DFT results

## rhombohedral K₃Tm₃NpS₈ (R-3m, #166)
r2SCAN+rVV10 results
⟨q_Bader⟩(K): 0.82 e
⟨q_Bader⟩(Tm): 1.98 e
⟨q_Bader⟩(Np): 2.03 e
⟨q_Bader⟩(S): -1.30 e

## tetragonal Tl₂CaF₄ (I4/mmm, #139)
r2SCAN shifted to the HSE06 gap results
energy at which direct absorption first reaches 1 per micrometre: 5.09 eV
calculated absorption onset relative to the band gap: 0.07 eV
energy at which direct absorption first reaches 10 per micrometre: 5.16 eV
α_direct at λ = 589 nm: 0.00 per μm
ideal solar cell efficiency for a 0.5 μm thick absorber with direct absorption only: 0.0 %

## orthorhombic Ca₄MnN₄ (Pnma, #62)
r2SCAN results
electric field gradient (EFG) V_zz at manganese nuclei: -6.96 ×10²¹ V/m²
(V_xx − V_yy)/V_zz at the Mn site: 0.37
Mn NQCC (absolute value): 55.5 MHz
highest NQR transition frequency for Mn: 16.2 MHz

## orthorhombic Ba₂Zn₂Sn (Cmmm, #65)
r2SCAN results
maximum ρλ over the transport axes: 46.6 ×10⁻¹⁶ Ω m²